Formula; Theory; C···C distance in the TS, breaking bond [Å]; TS imaginary mode frequency with a frozen slab (absolute value) [cm⁻¹]; net adsorbate charge at the transition state from Bader analysis [e]; ZPE correction to E_a,fwd [eV]
CHCHO(ads) → HCO(ads) + CH(ads) on Ir(100); rev-vdW-DF2; 1.88; 480; -0.52; -0.08
NiAl(100), Al-terminated: cyclo[C(CHCH)CCCHCH]* → CHCHCCHCHCC*; rev-vdW-DF2; 2.22; 279; -3.87; -0.09
the reaction CHCHCHCHCHCCHCH* → CHCHCHCHCCHCH* + CH* on Al/Cu-terminated η2-CuAl(001) (axes b < c < a); rev-vdW-DF2; 2.06; 444; -3.84; -0.07